Q: What does DFT-PBEsol give for NaLiCu2Br4 (space group I222) (remark: doubtful: it relaxed to a cell whose proportions differ from the given one's by over 8%)?
A: The energy of formation is -0.9 eV per atom.